According to r2SCAN+rVV10, AlZr2Se6 [P21/m] has an enthalpy of formation of -1.30 eV/atom. According to r2SCAN meta-GGA, Fe₆GaGe [Fm3̄m, cubic] has an enthalpy of formation of -0.10 eV/atom. According to r2SCAN meta-GGA, Ti3Cu2Al [Fd-3m] has an enthalpy of formation of -0.23 eV/atom. At the r2SCAN meta-GGA level, Ca3ZrO5 [Pnma] shows an enthalpy of formation of -3.34 eV/atom.